DFT results

barium copper oxide (BaCu2O2) (I41/amd, #141) by PBE+U → hole eff. mass (directional harmonic avg.) 0.998 mₑ
zirconium tin sulfide (ZrSn2S6), two-dimensional structure by r2SCAN meta-GGA → hole eff. mass (directional harmonic avg.) 0.411 mₑ